Relaxed structures from a DFT study of these cases, among others:
- the reaction OH(surface) + HBr(g) → Br(surface) + H2O(g) on hydroxylated α-Al2O3(1-102), with 4.1 terminal OH and 4.1 bridging OH per nm², after replacing 0.8 OH per nm² by Br
- the reaction OH(surface) + 1/2 Br2(g) → Br(surface) + 1/2 O2(g) + 1/2 H2(g) on hydroxylated α-Al2O3(1-102), with 4.1 terminal OH and 4.1 bridging OH per nm², after replacing 0.8 OH per nm² by Br
- the reaction OH(surface) + HBr(g) → Br(surface) + H2O(g) on hydroxylated α-Al2O3(1-102), with 4.1 terminal OH and 4.1 bridging OH per nm², after replacing 2.5 OH per nm² by Br
- the reaction OH(surface) + 1/2 Br2(g) → Br(surface) + 1/2 O2(g) + 1/2 H2(g) on hydroxylated α-Al2O3(1-102), with 4.1 terminal OH and 4.1 bridging OH per nm², after replacing 2.5 OH per nm² by Br
- the removal of one surface atom as AlBr3(g) on hydroxylated α-Al2O3(1-102), with 4.1 terminal OH and 4.1 bridging OH per nm², after replacing 2.5 OH per nm² by Br
- the reaction OH(surface) + HBr(g) → Br(surface) + H2O(g) on hydroxylated α-Al2O3(1-102), with 4.1 terminal OH and 4.1 bridging OH per nm², after replacing 5.8 OH per nm² by Br
- the reaction OH(surface) + 1/2 Br2(g) → Br(surface) + 1/2 O2(g) + 1/2 H2(g) on hydroxylated α-Al2O3(1-102), with 4.1 terminal OH and 4.1 bridging OH per nm², after replacing 5.8 OH per nm² by Br
- the removal of one surface atom as AlBr3(g) on hydroxylated α-Al2O3(1-102), with 4.1 terminal OH and 4.1 bridging OH per nm², after replacing 5.8 OH per nm² by Br

They can include metastable forms and reference structures, such as a clean host or a free molecule. Learned potentials proposed many of the starting structures, and made any amorphous part.

The surface at one coverage (Al60BrH19O99), relaxed in r2SCAN+rVV10 with the first 65 atoms held:
179
Lattice="10.7983 0 0 0.6738 11.2722 0 0 0 33" pbc="T T F"
H 9.309 0.597 2
H 5.128 2.852 2.002
H 0.938 5.106 2
H 7.551 7.364 2.001
H 3.372 9.616 2.002
O 9.184 0.006 2.743
O 5 2.26 2.744
O 0.815 4.515 2.743
O 7.428 6.771 2.744
O 3.245 9.024 2.744
H 6.199 1.309 3.363
H 2.016 3.564 3.362
H 8.631 5.818 3.363
H 4.444 8.073 3.362
H 11.059 10.328 3.363
O 6.59 0.655 4.027
O 2.406 2.909 4.026
O 9.019 5.164 4.027
O 4.834 7.418 4.027
O 0.65 9.673 4.026
O 1.939 0.255 4.116
O 8.552 2.51 4.116
O 4.368 4.764 4.116
O 10.981 7.018 4.116
O 6.796 9.273 4.116
Al 8.48 0.653 4.254
Al 4.296 2.907 4.255
Al 10.91 5.162 4.255
Al 6.725 7.416 4.255
Al 2.541 9.671 4.255
Al 1.013 1.689 4.575
Al 7.627 3.944 4.575
Al 3.443 6.198 4.575
Al 10.056 8.452 4.575
Al 5.872 10.707 4.576
O 10.252 0.896 5.113
O 4.387 1.123 5.067
O 6.068 3.15 5.114
O 0.202 3.378 5.067
O 1.883 5.405 5.114
O 6.816 5.633 5.067
O 8.497 7.659 5.114
O 2.631 7.887 5.067
O 4.312 9.914 5.114
O 9.245 10.141 5.067
Al 2.867 0.288 5.807
Al 9.481 2.543 5.807
Al 5.297 4.797 5.807
Al 1.112 7.052 5.807
Al 7.726 9.306 5.807
Al 6.195 1.466 5.877
Al 2.01 3.721 5.877
Al 8.624 5.976 5.878
Al 4.439 8.23 5.877
Al 11.053 10.484 5.877
O 7.992 1.322 6.22
O 1.82 1.793 6.235
O 3.807 3.576 6.22
O 8.433 4.047 6.235
O 10.421 5.831 6.22
O 4.249 6.301 6.235
O 6.236 8.085 6.22
O 10.862 8.556 6.235
O 2.051 10.34 6.22
O 6.678 10.811 6.236
O 10.095 2.154 7.537
O 5.913 4.409 7.539
O 1.726 6.663 7.537
O 8.339 8.914 7.54
O 4.156 11.172 7.537
O 5.493 1.722 7.558
O 1.308 3.977 7.557
O 7.921 6.23 7.561
O 3.737 8.486 7.557
O 10.349 10.738 7.558
Al 8.586 0.923 7.901
Al 1.106 2.06 7.93
Al 4.405 3.18 7.902
Al 7.721 4.314 7.931
Al 11.017 5.433 7.901
Al 3.535 6.568 7.93
Al 6.831 7.688 7.902
Al 10.148 8.822 7.931
Al 2.647 9.943 7.901
Al 5.965 11.078 7.931
O 7.097 0.092 8.63
O 1.231 0.348 8.609
O 2.914 2.349 8.629
O 7.845 2.603 8.61
O 9.526 4.604 8.634
O 3.663 4.857 8.613
O 5.343 6.856 8.63
O 10.274 7.11 8.611
O 1.156 9.112 8.629
O 6.09 9.365 8.612
Al 3.04 0.638 9.309
Al 6.355 1.772 9.341
Al 9.654 2.888 9.309
Al 2.173 4.025 9.341
Al 5.469 5.146 9.315
Al 8.784 6.282 9.344
Al 1.284 7.401 9.309
Al 4.598 8.536 9.338
Al 7.896 9.653 9.315
Al 11.212 10.789 9.339
O 4.847 0.542 9.704
O 9.449 0.972 9.682
O 0.664 2.796 9.703
O 5.268 3.23 9.686
O 7.277 5.055 9.715
O 1.082 5.482 9.681
O 3.092 7.304 9.702
O 7.694 7.736 9.695
O 9.703 9.556 9.708
O 3.508 9.993 9.681
O 2.323 0.908 11.002
O 6.951 1.374 11.019
O 8.94 3.152 10.999
O 2.772 3.633 11.021
O 4.767 5.415 11.013
O 9.382 5.895 11.029
O 0.569 7.668 11.002
O 5.194 8.139 11.016
O 7.186 9.92 11.011
O 1.008 10.396 11.019
Al 5.46 0.156 11.437
Al 8.745 1.228 11.363
Al 1.279 2.408 11.434
Al 4.568 3.488 11.369
Al 7.885 4.643 11.438
Al 0.391 5.735 11.361
Al 3.711 6.911 11.431
Al 6.984 7.995 11.375
Al 10.322 9.171 11.439
Al 2.801 10.257 11.358
O 4.691 1.802 12.129
O 0.509 4.051 12.122
O 2.93 8.569 12.118
O 9.549 10.816 12.127
O 10.557 1.571 12.175
O 6.369 3.828 12.18
O 2.192 6.082 12.167
O 7.131 6.321 12.178
O 8.794 8.332 12.207
O 4.607 10.597 12.168
Al 3.13 1.01 12.667
Al 9.752 3.25 12.662
Al 5.559 5.519 12.694
Al 1.379 7.77 12.663
Al 7.992 10.034 12.671
Al 8.922 6.521 12.945
Al 6.459 2.045 12.999
Al 2.279 4.298 12.991
Al 4.669 8.818 12.975
Al 11.319 11.061 12.994
O 6.39 0.191 13.126
O 2.206 2.444 13.123
O 8.825 4.681 13.1
O 4.627 6.96 13.119
O 11.25 9.203 13.12
O 8.351 2.038 13.212
O 4.167 4.3 13.224
O 10.792 6.542 13.199
O 6.553 8.84 13.191
O 2.407 11.064 13.213
H 8.741 1.386 13.88
H 4.557 3.645 13.891
H 0.387 5.894 13.88
H 6.836 8.255 13.937
H 2.796 10.412 13.883
O 9.931 0.434 14.496
O 5.74 2.695 14.494
O 1.561 4.964 14.484
O 3.981 9.461 14.491
Br 8.221 7.128 15.184
H 5.677 2.164 15.288
H 1.438 4.415 15.259
H 3.888 8.894 15.256
H 10.487 11.132 15.253

The surface at one coverage (Al60BrH19O99), relaxed in r2SCAN+rVV10 with the first 65 atoms held:
179
Lattice="10.7983 0 0 0.6738 11.2722 0 0 0 33" pbc="T T F"
H 9.309 0.597 2
H 5.128 2.852 2.002
H 0.938 5.106 2
H 7.551 7.364 2.001
H 3.372 9.616 2.002
O 9.184 0.006 2.743
O 5 2.26 2.744
O 0.815 4.515 2.743
O 7.428 6.771 2.744
O 3.245 9.024 2.744
H 6.199 1.309 3.363
H 2.016 3.564 3.362
H 8.631 5.818 3.363
H 4.444 8.073 3.362
H 11.059 10.328 3.363
O 6.59 0.655 4.027
O 2.406 2.909 4.026
O 9.019 5.164 4.027
O 4.834 7.418 4.027
O 0.65 9.673 4.026
O 1.939 0.255 4.116
O 8.552 2.51 4.116
O 4.368 4.764 4.116
O 10.981 7.018 4.116
O 6.796 9.273 4.116
Al 8.48 0.653 4.254
Al 4.296 2.907 4.255
Al 10.91 5.162 4.255
Al 6.725 7.416 4.255
Al 2.541 9.671 4.255
Al 1.013 1.689 4.575
Al 7.627 3.944 4.575
Al 3.443 6.198 4.575
Al 10.056 8.452 4.575
Al 5.872 10.707 4.576
O 10.252 0.896 5.113
O 4.387 1.123 5.067
O 6.068 3.15 5.114
O 0.202 3.378 5.067
O 1.883 5.405 5.114
O 6.816 5.633 5.067
O 8.497 7.659 5.114
O 2.631 7.887 5.067
O 4.312 9.914 5.114
O 9.245 10.141 5.067
Al 2.867 0.288 5.807
Al 9.481 2.543 5.807
Al 5.297 4.797 5.807
Al 1.112 7.052 5.807
Al 7.726 9.306 5.807
Al 6.195 1.466 5.877
Al 2.01 3.721 5.877
Al 8.624 5.976 5.878
Al 4.439 8.23 5.877
Al 11.053 10.484 5.877
O 7.992 1.322 6.22
O 1.82 1.793 6.235
O 3.807 3.576 6.22
O 8.433 4.047 6.235
O 10.421 5.831 6.22
O 4.249 6.301 6.235
O 6.236 8.085 6.22
O 10.862 8.556 6.235
O 2.051 10.34 6.22
O 6.678 10.811 6.236
O 10.099 2.152 7.537
O 5.912 4.411 7.531
O 1.728 6.66 7.543
O 8.338 8.92 7.539
O 4.155 11.168 7.542
O 5.491 1.716 7.556
O 1.306 3.978 7.562
O 7.919 6.233 7.556
O 3.736 8.485 7.561
O 10.351 10.74 7.558
Al 8.589 0.921 7.9
Al 1.106 2.053 7.928
Al 4.405 3.176 7.897
Al 7.72 4.315 7.929
Al 11.01 5.44 7.908
Al 3.537 6.575 7.931
Al 6.838 7.699 7.905
Al 10.144 8.823 7.932
Al 2.644 9.939 7.902
Al 5.966 11.071 7.932
O 7.099 0.091 8.634
O 1.232 0.347 8.616
O 2.912 2.347 8.63
O 7.846 2.6 8.605
O 9.524 4.598 8.619
O 3.663 4.859 8.607
O 5.343 6.865 8.631
O 10.273 7.11 8.607
O 1.158 9.113 8.628
O 6.089 9.368 8.622
Al 3.044 0.629 9.312
Al 6.36 1.759 9.331
Al 9.645 2.894 9.307
Al 2.161 4.038 9.318
Al 5.475 5.156 9.296
Al 8.778 6.285 9.333
Al 1.286 7.398 9.318
Al 7.893 9.657 9.348
Al 11.209 10.783 9.344
Al 4.605 8.535 9.353
O 4.848 0.534 9.713
O 9.451 0.978 9.684
O 0.661 2.797 9.71
O 5.281 3.224 9.656
O 7.271 5.051 9.701
O 1.079 5.482 9.713
O 3.1 7.306 9.716
O 7.691 7.741 9.688
O 9.707 9.563 9.709
O 3.507 9.987 9.699
O 2.322 0.903 11.009
O 6.946 1.39 11.013
O 8.94 3.164 11.006
O 2.81 3.619 10.983
O 4.764 5.402 10.998
O 9.369 5.865 10.989
O 0.608 7.697 10.982
O 5.197 8.151 11.041
O 1.009 10.417 11.028
O 7.204 9.92 11.051
Al 4.639 3.471 11.321
Al 8.724 1.231 11.355
Al 1.232 2.349 11.412
Al 7.901 4.696 11.444
Al 11.137 5.787 11.426
Al 3.708 6.91 11.44
Al 7.038 8.015 11.401
Al 10.293 9.147 11.443
Al 2.794 10.23 11.376
Al 5.493 0.128 11.45
O 4.682 1.814 12.111
O 9.546 10.848 12.142
O 10.54 1.587 12.182
O 6.363 3.827 12.175
O 0.547 4.052 12.164
O 2.235 6.038 12.201
O 7.126 6.313 12.159
O 8.792 8.319 12.169
O 2.923 8.559 12.192
O 4.592 10.588 12.208
Al 3.142 1.019 12.658
Al 9.744 3.278 12.657
Al 2.374 4.252 12.66
Al 5.573 5.52 12.664
Al 1.31 7.739 12.724
Al 4.706 8.775 12.938
Al 8.027 10.034 12.881
Al 11.284 11.054 12.932
Al 6.436 2.047 13
Al 9.008 6.561 13.02
O 6.349 0.221 13.116
O 2.211 2.472 13.108
O 8.822 4.697 13.121
O 10.802 6.553 13.113
O 4.632 6.935 13.114
O 11.235 9.222 13.11
O 8.335 2.064 13.226
O 4.141 4.315 13.234
O 6.555 8.788 13.214
O 2.363 11.123 13.211
H 8.694 1.422 13.891
H 4.524 3.635 13.882
H 6.858 8.154 13.905
H 2.649 10.517 13.942
O 9.901 0.285 14.528
O 5.713 2.707 14.496
O 8.329 7.203 14.565
O 8.668 9.77 14.616
H 8.774 8.792 14.795
H 9.502 10.287 14.785
H 5.596 2.123 15.246
Br 3.998 9.379 15.192
H 10.476 0.517 15.259
H 8.298 6.608 15.316

The surface at one coverage (Al60Br3H17O97), relaxed in r2SCAN+rVV10 with the first 65 atoms held:
177
Lattice="10.7983 0 0 0.6738 11.2722 0 0 0 33" pbc="T T F"
H 9.309 0.597 2
H 5.128 2.852 2.002
H 0.938 5.106 2
H 7.551 7.364 2.001
H 3.372 9.616 2.002
O 9.184 0.006 2.743
O 5 2.26 2.744
O 0.815 4.515 2.743
O 7.428 6.771 2.744
O 3.245 9.024 2.744
H 6.199 1.309 3.363
H 2.016 3.564 3.362
H 8.631 5.818 3.363
H 4.444 8.073 3.362
H 11.059 10.328 3.363
O 6.59 0.655 4.027
O 2.406 2.909 4.026
O 9.019 5.164 4.027
O 4.834 7.418 4.027
O 0.65 9.673 4.026
O 1.939 0.255 4.116
O 8.552 2.51 4.116
O 4.368 4.764 4.116
O 10.981 7.018 4.116
O 6.796 9.273 4.116
Al 8.48 0.653 4.254
Al 4.296 2.907 4.255
Al 10.91 5.162 4.255
Al 6.725 7.416 4.255
Al 2.541 9.671 4.255
Al 1.013 1.689 4.575
Al 7.627 3.944 4.575
Al 3.443 6.198 4.575
Al 10.056 8.452 4.575
Al 5.872 10.707 4.576
O 10.252 0.896 5.113
O 4.387 1.123 5.067
O 6.068 3.15 5.114
O 0.202 3.378 5.067
O 1.883 5.405 5.114
O 6.816 5.633 5.067
O 8.497 7.659 5.114
O 2.631 7.887 5.067
O 4.312 9.914 5.114
O 9.245 10.141 5.067
Al 2.867 0.288 5.807
Al 9.481 2.543 5.807
Al 5.297 4.797 5.807
Al 1.112 7.052 5.807
Al 7.726 9.306 5.807
Al 6.195 1.466 5.877
Al 2.01 3.721 5.877
Al 8.624 5.976 5.878
Al 4.439 8.23 5.877
Al 11.053 10.484 5.877
O 7.992 1.322 6.22
O 1.82 1.793 6.235
O 3.807 3.576 6.22
O 8.433 4.047 6.235
O 10.421 5.831 6.22
O 4.249 6.301 6.235
O 6.236 8.085 6.22
O 10.862 8.556 6.235
O 2.051 10.34 6.22
O 6.678 10.811 6.236
O 10.093 2.152 7.539
O 5.904 4.406 7.542
O 1.731 6.657 7.541
O 8.346 8.915 7.533
O 4.156 11.175 7.54
O 5.489 1.726 7.558
O 1.308 3.976 7.56
O 7.919 6.227 7.557
O 3.733 8.488 7.559
O 10.351 10.741 7.556
Al 8.586 0.923 7.898
Al 1.103 2.062 7.923
Al 4.406 3.187 7.906
Al 7.712 4.317 7.929
Al 11.016 5.431 7.902
Al 3.54 6.561 7.933
Al 6.831 7.684 7.906
Al 10.153 8.816 7.931
Al 2.644 9.949 7.905
Al 5.97 11.077 7.929
O 7.1 0.097 8.617
O 1.229 0.355 8.61
O 2.911 2.361 8.641
O 7.843 2.603 8.607
O 9.525 4.6 8.627
O 3.658 4.854 8.634
O 5.338 6.848 8.624
O 10.282 7.104 8.611
O 1.161 9.109 8.621
O 6.089 9.365 8.595
Al 3.048 0.637 9.308
Al 6.353 1.778 9.335
Al 9.63 2.891 9.312
Al 5.468 5.148 9.345
Al 8.781 6.277 9.34
Al 1.29 7.402 9.31
Al 4.592 8.545 9.314
Al 7.911 9.65 9.296
Al 11.206 10.786 9.33
Al 2.177 4.023 9.353
O 4.856 0.543 9.703
O 9.449 0.973 9.694
O 0.653 2.807 9.697
O 5.26 3.226 9.702
O 7.275 5.039 9.707
O 1.089 5.474 9.7
O 3.097 7.298 9.71
O 7.703 7.734 9.68
O 9.715 9.559 9.702
O 3.503 10 9.7
O 2.363 0.961 10.98
O 6.953 1.389 11.015
O 8.942 3.155 11.008
O 4.773 5.388 11.049
O 9.382 5.881 11.007
O 0.589 7.674 11.001
O 5.228 8.125 10.956
O 7.242 9.947 10.956
O 0.996 10.398 11
O 2.749 3.612 11.102
Al 5.509 0.131 11.406
Al 8.753 1.203 11.386
Al 1.241 2.373 11.366
Al 4.612 3.519 11.412
Al 0.353 5.763 11.359
Al 3.736 6.864 11.423
Al 7.044 7.995 11.397
Al 2.769 10.259 11.407
Al 7.857 4.653 11.451
Al 10.321 9.186 11.452
O 7.135 6.3 12.12
O 2.979 8.579 12.145
O 10.571 1.598 12.193
O 4.666 1.806 12.179
O 6.357 3.782 12.223
O 0.536 4.055 12.163
O 2.182 6.096 12.18
O 8.832 8.324 12.182
O 4.667 10.56 12.151
O 9.568 10.822 12.209
Al 3.155 0.878 12.658
Al 9.74 3.272 12.67
Al 1.411 7.794 12.656
Al 4.871 8.763 12.677
Al 7.949 9.983 12.697
Al 6.45 2.01 12.94
Al 2.281 4.38 12.881
Al 5.63 5.565 12.944
Al 8.873 6.553 12.961
Al 11.449 11.023 12.998
O 6.393 0.189 13.081
O 8.828 4.695 13.097
O 4.591 7.007 13.076
O 6.592 8.822 13.091
O 11.271 9.197 13.111
O 2.446 11.085 13.09
O 8.322 2.063 13.191
O 2.22 2.399 13.229
O 4.105 4.32 13.221
O 10.761 6.579 13.165
H 8.615 1.497 13.949
H 11.004 6.006 13.932
H 1.639 2.185 13.978
H 4.328 3.744 13.991
O 6.306 5.481 14.638
O 8.323 6.859 14.637
H 7.226 6.065 14.744
H 7.994 7.739 14.834
H 6.401 4.613 15.064
Br 1.537 4.757 15.145
Br 10.167 0.558 15.182
Br 5.668 2.4 15.212

The surface at one coverage (Al60Br3H17O97), relaxed in r2SCAN+rVV10 with the first 65 atoms held:
177
Lattice="10.7983 0 0 0.6738 11.2722 0 0 0 33" pbc="T T F"
H 9.309 0.597 2
H 5.128 2.852 2.002
H 0.938 5.106 2
H 7.551 7.364 2.001
H 3.372 9.616 2.002
O 9.184 0.006 2.743
O 5 2.26 2.744
O 0.815 4.515 2.743
O 7.428 6.771 2.744
O 3.245 9.024 2.744
H 6.199 1.309 3.363
H 2.016 3.564 3.362
H 8.631 5.818 3.363
H 4.444 8.073 3.362
H 11.059 10.328 3.363
O 6.59 0.655 4.027
O 2.406 2.909 4.026
O 9.019 5.164 4.027
O 4.834 7.418 4.027
O 0.65 9.673 4.026
O 1.939 0.255 4.116
O 8.552 2.51 4.116
O 4.368 4.764 4.116
O 10.981 7.018 4.116
O 6.796 9.273 4.116
Al 8.48 0.653 4.254
Al 4.296 2.907 4.255
Al 10.91 5.162 4.255
Al 6.725 7.416 4.255
Al 2.541 9.671 4.255
Al 1.013 1.689 4.575
Al 7.627 3.944 4.575
Al 3.443 6.198 4.575
Al 10.056 8.452 4.575
Al 5.872 10.707 4.576
O 10.252 0.896 5.113
O 4.387 1.123 5.067
O 6.068 3.15 5.114
O 0.202 3.378 5.067
O 1.883 5.405 5.114
O 6.816 5.633 5.067
O 8.497 7.659 5.114
O 2.631 7.887 5.067
O 4.312 9.914 5.114
O 9.245 10.141 5.067
Al 2.867 0.288 5.807
Al 9.481 2.543 5.807
Al 5.297 4.797 5.807
Al 1.112 7.052 5.807
Al 7.726 9.306 5.807
Al 6.195 1.466 5.877
Al 2.01 3.721 5.877
Al 8.624 5.976 5.878
Al 4.439 8.23 5.877
Al 11.053 10.484 5.877
O 7.992 1.322 6.22
O 1.82 1.793 6.235
O 3.807 3.576 6.22
O 8.433 4.047 6.235
O 10.421 5.831 6.22
O 4.249 6.301 6.235
O 6.236 8.085 6.22
O 10.862 8.556 6.235
O 2.051 10.34 6.22
O 6.678 10.811 6.236
O 10.097 2.155 7.536
O 5.909 4.407 7.539
O 1.729 6.663 7.538
O 8.336 8.918 7.536
O 4.16 11.168 7.543
O 5.492 1.72 7.56
O 1.308 3.978 7.557
O 7.918 6.229 7.558
O 3.735 8.487 7.563
O 10.347 10.738 7.556
Al 8.587 0.924 7.901
Al 1.109 2.054 7.931
Al 4.402 3.175 7.901
Al 7.717 4.31 7.928
Al 11.017 5.433 7.899
Al 3.535 6.566 7.927
Al 6.835 7.695 7.903
Al 10.141 8.824 7.929
Al 2.643 9.95 7.909
Al 5.971 11.079 7.934
O 7.1 0.095 8.634
O 1.231 0.345 8.605
O 2.916 2.349 8.625
O 7.842 2.602 8.606
O 9.524 4.603 8.629
O 3.661 4.859 8.613
O 5.339 6.859 8.63
O 10.274 7.11 8.606
O 1.154 9.109 8.621
O 6.094 9.368 8.617
Al 3.054 0.63 9.317
Al 6.355 1.77 9.348
Al 9.652 2.885 9.307
Al 2.168 4.024 9.334
Al 5.464 5.144 9.31
Al 8.784 6.278 9.328
Al 1.275 7.408 9.307
Al 4.592 8.547 9.325
Al 7.898 9.666 9.334
Al 11.21 10.785 9.333
O 4.864 0.536 9.719
O 9.449 0.972 9.676
O 0.665 2.801 9.703
O 5.262 3.228 9.693
O 7.269 5.05 9.709
O 1.08 5.486 9.683
O 3.088 7.302 9.714
O 7.707 7.735 9.678
O 9.7 9.555 9.709
O 3.505 9.991 9.711
O 2.367 0.933 10.974
O 6.959 1.395 11.024
O 8.938 3.157 10.989
O 2.765 3.658 11.018
O 4.76 5.414 11.011
O 9.372 5.895 11.011
O 0.571 7.67 11.004
O 5.239 8.136 10.986
O 0.994 10.389 10.995
O 7.222 9.906 11.052
Al 8.762 1.208 11.368
Al 1.288 2.382 11.423
Al 4.556 3.468 11.376
Al 7.879 4.631 11.421
Al 0.369 5.752 11.353
Al 3.663 6.851 11.415
Al 7.077 8.027 11.362
Al 2.763 10.307 11.423
Al 5.499 0.134 11.457
Al 10.302 9.197 11.458
O 0.511 4.086 12.144
O 10.552 1.6 12.157
O 4.676 1.809 12.181
O 6.353 3.829 12.199
O 2.163 6.084 12.197
O 7.12 6.329 12.152
O 8.782 8.303 12.221
O 2.961 8.567 12.154
O 4.648 10.559 12.198
O 9.568 10.831 12.158
Al 9.757 3.259 12.647
Al 4.764 8.772 12.647
Al 3.08 0.976 12.723
Al 5.564 5.533 12.685
Al 1.375 7.788 12.666
Al 2.257 4.278 12.941
Al 8.884 6.512 12.918
Al 8.047 10.047 12.909
Al 6.458 2.029 12.968
Al 11.425 11.062 12.99
O 6.368 0.218 13.099
O 2.189 2.459 13.095
O 8.81 4.679 13.071
O 4.623 6.987 13.092
O 11.248 9.199 13.109
O 2.415 11.083 13.111
O 8.351 2.055 13.204
O 4.127 4.35 13.192
O 10.737 6.579 13.185
O 6.504 8.842 13.248
H 8.704 1.439 13.894
H 11.018 5.997 13.94
H 4.4 3.778 13.958
H 6.72 8.203 13.964
O 9.946 0.312 14.535
O 8.704 9.937 14.646
H 9.532 10.519 14.776
H 8.841 9.047 15.024
Br 5.773 2.653 15.184
Br 1.557 4.865 15.171
Br 8.106 6.894 15.197
H 10.492 0.566 15.282

The surface at one coverage (Al60Br7H13O93), relaxed in r2SCAN+rVV10 with the first 65 atoms held:
173
Lattice="10.7983 0 0 0.6738 11.2722 0 0 0 33" pbc="T T F"
H 9.309 0.597 2
H 5.128 2.852 2.002
H 0.938 5.106 2
H 7.551 7.364 2.001
H 3.372 9.616 2.002
O 9.184 0.006 2.743
O 5 2.26 2.744
O 0.815 4.515 2.743
O 7.428 6.771 2.744
O 3.245 9.024 2.744
H 6.199 1.309 3.363
H 2.016 3.564 3.362
H 8.631 5.818 3.363
H 4.444 8.073 3.362
H 11.059 10.328 3.363
O 6.59 0.655 4.027
O 2.406 2.909 4.026
O 9.019 5.164 4.027
O 4.834 7.418 4.027
O 0.65 9.673 4.026
O 1.939 0.255 4.116
O 8.552 2.51 4.116
O 4.368 4.764 4.116
O 10.981 7.018 4.116
O 6.796 9.273 4.116
Al 8.48 0.653 4.254
Al 4.296 2.907 4.255
Al 10.91 5.162 4.255
Al 6.725 7.416 4.255
Al 2.541 9.671 4.255
Al 1.013 1.689 4.575
Al 7.627 3.944 4.575
Al 3.443 6.198 4.575
Al 10.056 8.452 4.575
Al 5.872 10.707 4.576
O 10.252 0.896 5.113
O 4.387 1.123 5.067
O 6.068 3.15 5.114
O 0.202 3.378 5.067
O 1.883 5.405 5.114
O 6.816 5.633 5.067
O 8.497 7.659 5.114
O 2.631 7.887 5.067
O 4.312 9.914 5.114
O 9.245 10.141 5.067
Al 2.867 0.288 5.807
Al 9.481 2.543 5.807
Al 5.297 4.797 5.807
Al 1.112 7.052 5.807
Al 7.726 9.306 5.807
Al 6.195 1.466 5.877
Al 2.01 3.721 5.877
Al 8.624 5.976 5.878
Al 4.439 8.23 5.877
Al 11.053 10.484 5.877
O 7.992 1.322 6.22
O 1.82 1.793 6.235
O 3.807 3.576 6.22
O 8.433 4.047 6.235
O 10.421 5.831 6.22
O 4.249 6.301 6.235
O 6.236 8.085 6.22
O 10.862 8.556 6.235
O 2.051 10.34 6.22
O 6.678 10.811 6.236
O 10.091 2.15 7.537
O 5.914 4.412 7.538
O 1.722 6.669 7.53
O 8.342 8.919 7.538
O 4.155 11.177 7.535
O 5.496 1.727 7.561
O 1.304 3.974 7.559
O 7.917 6.225 7.564
O 3.729 8.479 7.553
O 10.353 10.735 7.561
Al 8.591 0.927 7.899
Al 1.098 2.054 7.928
Al 4.412 3.19 7.905
Al 7.718 4.307 7.933
Al 11.012 5.438 7.904
Al 3.524 6.558 7.919
Al 6.834 7.692 7.907
Al 10.145 8.824 7.927
Al 2.655 9.951 7.894
Al 5.966 11.077 7.929
O 7.103 0.1 8.628
O 1.239 0.344 8.62
O 2.915 2.352 8.635
O 7.854 2.602 8.63
O 9.524 4.597 8.642
O 3.663 4.861 8.612
O 5.337 6.854 8.632
O 10.268 7.117 8.605
O 1.165 9.124 8.643
O 6.077 9.357 8.582
Al 3.047 0.654 9.327
Al 6.353 1.777 9.349
Al 9.645 2.898 9.348
Al 2.164 4.03 9.325
Al 5.472 5.157 9.343
Al 8.761 6.286 9.334
Al 1.269 7.412 9.317
Al 4.604 8.515 9.306
Al 7.894 9.652 9.319
Al 11.217 10.778 9.345
O 4.853 0.537 9.701
O 9.465 0.967 9.679
O 0.659 2.769 9.699
O 5.277 3.247 9.685
O 7.278 5.023 9.728
O 1.086 5.495 9.66
O 3.078 7.297 9.697
O 7.68 7.734 9.689
O 9.719 9.558 9.722
O 3.536 9.982 9.663
O 7.168 9.915 10.936
O 6.967 1.402 11.04
O 2.778 3.669 10.984
O 9.4 5.907 10.978
O 0.595 7.672 11.023
O 5.146 8.107 11.007
O 2.322 0.858 11.057
O 8.936 3.102 11.104
O 4.783 5.416 11.067
O 1.041 10.459 11.055
Al 8.747 1.216 11.32
Al 0.409 5.807 11.337
Al 2.844 10.257 11.294
Al 5.513 0.087 11.4
Al 1.259 2.332 11.408
Al 4.566 3.548 11.359
Al 3.658 6.845 11.386
Al 7 8.087 11.431
Al 7.848 4.558 11.458
Al 10.243 9.084 11.45
O 4.682 1.841 12.024
O 0.511 4.088 12
O 7.105 6.318 12.133
O 2.16 6.068 12.199
O 8.764 8.285 12.193
O 2.952 8.627 12.168
O 4.522 10.626 12.247
O 9.49 10.862 12.175
O 10.494 1.56 12.258
O 6.325 3.77 12.275
Al 8.891 6.52 12.682
Al 4.793 8.854 12.687
Al 2.218 4.265 12.807
Al 11.209 11.007 12.798
Al 3.276 1.11 12.901
Al 9.911 3.378 12.927
Al 1.411 7.815 12.948
Al 6.285 1.976 12.976
O 2.163 2.466 12.998
Al 5.692 5.471 12.992
O 11.162 9.231 13.043
O 6.289 0.184 13.051
O 8.8 4.757 13.053
O 4.552 6.98 13.136
O 6.483 8.827 13.092
Al 7.928 9.961 13.147
O 4.027 4.363 13.238
O 10.673 6.595 13.194
H 10.855 5.975 13.945
H 3.956 6.9 13.932
H 4.199 3.765 14.007
Br 8.325 2.086 14.34
Br 2.249 11.161 14.359
Br 0.645 4.129 14.935
Br 4.648 1.826 14.982
Br 2.303 7.507 15.141
Br 6.338 5.413 15.216
Br 8.845 9.737 15.253
